At the BEEF-vdW level, intermetallic Ni3Sn4 (C2/m, #12) shows a DOS within ~0.2 eV of E_F of 0.408 states/eV per atom.